crystal, space group, method, remark, formation enthalpy [eV per atom]
SrPb2Te3, P-3m1, PET-MAD-S 1.6 (machine-learned potential), -, -1.02
CaCu2, Imma, PET-OMat-S (machine-learned potential), -, -0.13
Ga2STe2, Imm2, DFT (LDA), doubtful: it includes the strain energy of another functional's geometry, -0.39
MgBi2O6, P-31m, SevenNet-0 (machine-learned potential), -, -1.20